Calculated properties

TiCsI3 [C2/c] by r2SCAN+U+rVV10 -> bulk over shear modulus 2.79, longitudinal sound speed 2.22 km/s, transverse sound speed 1.09 km/s, mean sound speed 1.23 km/s, Debye temperature 107 K, minimum lattice thermal conductivity 0.21 W/(m K)
GeSbS [Pnna] by r2SCAN+rVV10 -> electron mass (along b) 0.39 m_e, electron mass (along c) 0.42 m_e, electron mass (along a) 0.55 m_e